DFT results

r²SCAN run on CrMoCo₈ (P4/m) (remark: doubtful) finished: atomic volume = 11.5 Å^3/atom
PET-MAD-S 1.6 (machine-learned potential) run on SnGe5N8 (F-43m), -0.8% biaxial strain in the (001) plane finished: atomic volume = 10.4 Å^3/atom
HSE06 run on SnPbGe₇Si (Cm) finished: atomic volume = 25.2 Å^3/atom
PBEsol run on Ba₂Au₂Ag₂SnGe₃ (C2) finished: atomic volume = 23.0 Å^3/atom